{"formula": "ZnMgTe₂", "sg": "R3m", "xc": "WC", "V/N [A^3/atom]": 30.6}
{"formula": "TiWS₂Se₂", "sg": "P3m1", "xc": "GFN1-xTB (tight binding)", "remark": "doubtful: it relaxed to a cell whose proportions differ from the given one's by over 8%", "C33 [GPa]": 86.15, "C44 [GPa]": 3.57, "ν_VRH": 0.336}
{"formula": "W3VS7Se", "sg": "P3m1", "xc": "LDA", "remark": "doubtful: it includes the strain energy of another functional's geometry", "formation energy from the elements [eV/atom]": -1.13}
{"formula": "TiHfGe₂", "sg": "Pmma", "case": "+3.6% biaxial strain in the (001) plane, other dimensions held", "xc": "PBEsol", "remark": "doubtful", "energy relative to the unstrained structure [meV per atom]": 42.33}